First-principles data

Within PBEsol against the same mixture relaxed again, Cd2Nb2O7 (Fd-3m) (compare: mixture) is found to have a formation energy with respect to competing phases (PBEsol) of 14 meV atom⁻¹.
Within PBEsol, HfCoP (Pnma) is found to have a net spin moment of 0.0 μ_B/atom.